Simulation summary

Calculations on LiSnCl3 in R-3 (window: 120 400) with GGA-PBE yield a dominant Raman peak position (120–400 cm⁻¹ window) of 206 cm-1, a Raman scattering efficiency of the strongest peak in the 120–400 cm⁻¹ range of 383.7 10⁻⁹ per cm and steradian, a combined scattering efficiency of all Raman peaks from 120 to 400 cm⁻¹ (longitudinal optical phonons omitted) of 658.6 10⁻⁹ per cm and steradian, an integrated intensity of the dominant Raman line in the 120 to 400 cm⁻¹ window normalised to the sum over all lines above 50 cm⁻¹ (LO lines excluded) of 17 % and a highest zone-centre vibrational wavenumber excluding the longitudinal-optical (LO) shift of 227 cm-1.

Calculations on La2MoO6 in No. 142 (window: 120 400) with r²SCAN (remark: with a line 82% as strong at 207 cm⁻¹) yield a dominant Raman peak position (120–400 cm⁻¹ window) of 279 cm-1.

With r²SCAN, we obtain for lutetium oxyiodide in No. 129 (window: 120 400) a dominant Raman peak position (120–400 cm⁻¹ window) of 376 cm-1, a Raman scattering efficiency of the strongest peak in the 120–400 cm⁻¹ range of 47.7 10⁻⁹ per cm and steradian, a combined scattering efficiency of all Raman peaks from 120 to 400 cm⁻¹ (longitudinal optical phonons omitted) of 51.0 10⁻⁹ per cm and steradian, an integrated intensity of the dominant Raman line in the 120 to 400 cm⁻¹ window normalised to the sum over all lines above 50 cm⁻¹ (LO lines excluded) of 11 % and a highest zone-centre vibrational wavenumber excluding the longitudinal-optical (LO) shift of 533 cm-1.

With r²SCAN, we obtain for Sn2(BF4)F3 in C2/c (remark: with a line 86% as strong at 164 cm⁻¹) a dominant Raman peak position (120–400 cm⁻¹ window) of 254 cm-1.